ReAu<sub>5</sub> [Amm2, no. 38] by HSE06 → theoretical band gap 0.00 eV
Mg2Sc2Ir4B [I4/mmm], (101) surface, 4.7 Å film by HSE06 → work function 4.32 eV
BeP2 [P21/c], (100) surface, 7.9 Å film by r²SCAN → ionization potential 5.27 eV
SnO2, Sb substituting for Sn in a sheet, 1 in 12 by LDA (remark: doubtful: the moment doesn't fit the electron count, so bands are partly filled on this k-mesh) → theoretical widest gap near the Fermi level 2.421 eV, theoretical gap between filled and empty levels 0.000 eV
calcium orthotellurate [P2<sub>1</sub>/c, no. 14], H substitutional on O (site 2 of 3), 1 in 24 by PBEsol → theoretical widest gap near the Fermi level 2.155 eV, theoretical gap between filled and empty levels 0.110 eV
HgSe [Pmn21] by PBEsol → formation energy -0.12 eV per atom [experimental value: HgSe (sphalerite, F-43m): formation enthalpy -58.6 kJ/mol]
ordered PbSnSe<sub>0.5</sub>S<sub>0.5</sub>Te [Pmm2, no. 25] by r²SCAN → theoretical band gap 0.00 eV
In<sub>3</sub>SnBi [C2/m, no. 12], Cd substitutional on In (next to 3 Bi, 6 In and 3 Sn), 1 in 18 by PBEsol (remark: doubtful: the cells may differ in a second way, such as a distortion that only some of them made, so their differences needn't come from the stated change) → substitution energy 0.17 eV
MgSn<sub>3</sub> [I4/mmm, no. 139], neutral Sn vacancy (site 2 of 2), 32-atom cell, Mg-rich by r²SCAN → formation energy 0.14 eV
moissanite-6H (silicon carbide), Mg substitutional on Si (site 3 of 3), 1 in 24 by r²SCAN → lattice constant a 3.091 Å, lattice constant c 15.21 Å, mean distance from the doped site to its 4 nearest neighbours 2.102 Å, change in volume per atom 1.444 %
Pt<sub>5</sub>PdCu<sub>6</sub> (001) [P2/m, no. 10], 13.0 Å film by LDA → density of states within about 0.2 eV of the Fermi level 0.952 states/eV per atom
ZrTaSn<sub>2</sub>S<sub>8</sub> [P2/m, no. 10], neutral Zr on the Sn site (site 1 of 2), 24-atom cell by rVV10 → density of states within about 0.4 eV of the Fermi level 0.311 states/eV per atom
stannite-type copper cadmium tin sulfide by HSE06 → theoretical gap between filled and empty levels 1.189 eV
Fe<sub>3</sub>In (0001) [P6<sub>3</sub>/mmc, no. 194], 8.4 Å film by PBEsol+DMFT → largest lasting moment of a d shell in the paramagnet 2.442 μB, largest instantaneous moment of a d shell 2.692 μB
Ga<sub>5</sub>AlN<sub>6</sub> [Pm, no. 6], neutral N vacancy (site 6 of 6), 24-atom cell, from the pure elements by PBEsol → formation energy 3.45 eV
Zn<sub>2</sub>TaN<sub>3</sub> (100) [Cmc2<sub>1</sub>, no. 36], 4.9 Å film by PBEsol → ionization potential 5.56 eV
IrPtNi<sub>4</sub>Al<sub>6</sub> [P1, no. 1], Hg substitutional on Al (site 4 of 6), 1 in 18 by rMS-RPBEl (remark: doubtful: it includes the strain energy of another functional's geometry) → substitution energy 2.38 eV
TaNbC [P3m1, no. 156] by optB88-vdW (remark: doubtful: it includes the strain energy of another functional's geometry) → formation energy -0.63 eV per atom
KSbF6 [Fm-3m], (001) surface, 4.5 Å film by HSE06@PBE → electron affinity 3.32 eV
Mg3Y4Bi [R-3m], (11-20) surface, 8.0 Å film by HSE06 → density of states within about 0.2 eV of the Fermi level 0.728 states/eV per atom
Sc<sub>4</sub>ZrRu<sub>5</sub> (101) [P4/mmm, no. 123], 12.5 Å film by HSE06 → work function 3.46 eV
Mg<sub>4</sub>TiPt<sub>5</sub> (110) [P4/mmm, no. 123], 4.1 Å film by r²SCAN → surface energy 1.53 J/m²
Y6Ru5Ag, (001) film, about 7 Å thick ({110} on the underlying cubic axes), with Rh for the outermost Ru by HSE06 (remark: doubtful) → density of states within about 0.2 eV of the Fermi level 0.504 states/eV per atom
TiPdNiAu, (100) film, about 8 Å thick, with Ag for the outermost Au by PBEsol → mean distance to the nearest neighbour 2.602 Å, height between the outermost atoms 6.268 Å, distance from a replaced site to the nearest atom of the rest of the film 2.761 Å
ScAuAl [P-62c] by PBEsol → density of states within about 0.4 eV of the Fermi level 0.460 states/eV per atom
Co<sub>2</sub>In<sub>3</sub> [P-3m1, no. 164], neutral In vacancy (11-fold site), 30-atom cell by r²SCAN → mean outward shift of the defect site's first shell of neighbours -0.172 Å
KYRuH<sub>6</sub> [F-43m, no. 216] by DD-RSH-CAM → theoretical widest gap near the Fermi level 4.757 eV, theoretical gap between filled and empty levels 4.757 eV
alpha-TiPt (110), 4.7 Å film by PET-MAD-S 1.6 (machine-learned potential) → surface energy 1.40 J/m²
strontium lanthanum gallate (100) [I4mm, no. 107], 5.8 Å film by HSE06 → electron affinity 1.57 eV
BaGeAs2O8 [C2/m], neutral O vacancy (site 2 of 3), 36-atom cell, from the pure elements by MACE-MPA-0 (machine-learned potential) → formation energy 2.16 eV
Zn<sub>3</sub>Sn<sub>2</sub>O<sub>7</sub> [Cmc2<sub>1</sub>, no. 36] by DSH → theoretical widest gap near the Fermi level 4.086 eV, theoretical gap between filled and empty levels 4.086 eV
CdPb<sub>3</sub>Ta<sub>4</sub>O<sub>14</sub> [R-3m, no. 166] by r²SCAN → hole mass (harmonic mean over directions) 1.726 m_e, energy of mixing from Pb2Ta2O7 and Cd2Ta2O7 in the Fd-3m structure -27.46 meV/atom